Computed values

Formula	Case	Functional	Remark	Result
near-interfacial V_O center in the SiO$_2$ (amorphous)/β-Ga$_2$O$_3$(-201) stack	1.0 Å into the β-Ga2O3 from interface 1, at a site bonded to 3 Ga	HSE06	one site in one model; this method missed its lab check	a$_{iso}$ (69Ga, atom with the most spin, q = +1) 1912.9 MHz
As vacancy in the interfacial region between HfO$_2$ and the Ga-terminated GaAs(001) substrate	4.7 Å into the GaAs from interface 1, the upper cation-terminated (001) face of GaAs against HfO2, at a site bonded to 4 Ga	HSE06	one site in one model; this method missed its lab check	a$_{iso}$ (69Ga, atom with the most spin, q = 0) 1878.7 MHz
N vacancy decorated with 2 H atoms in the interfacial region of Al$_2$SiO$_5$ on GaN(0001)	1.5 Å into the GaN from interface 1, the Ga face, (0001), of GaN against Al2SiO5	HSE06	one site in one model; its depth differs with its charge; this method missed its lab check	a$_{iso}$ (69Ga, atom with the most spin, q = 0) 2313.5 MHz